Simulation summary

Formula & System & Theory & Remark & C-H distance in the transition state (breaking bond) [Å] & Magnitude of the transition state's imaginary frequency (rigid slab) [cm-1] & Net Bader charge on the adsorbate in the transition state [e] & Zero-point correction to the forward barrier [eV] \\
\hline
CH* → C* + H* on N/Ti-terminated TiN(100) & - & rev-vdW-DF2 & - & 2.05 & 554 & -0.26 & -0.16 \\
reaction Ru(EtCp)2* → Ru(cyclo[C(CHCH3)CHCHCHCH])(EtCp)* + H* on Ru(0001) precovered with 7.5 O per nm² & in-plane cell area 1.59 nm² & rev-vdW-DF2 & the barrier may be too high, as the path starts above the reactants' lowest state & 1.66 & 864 & 0.19 & -0.14 \\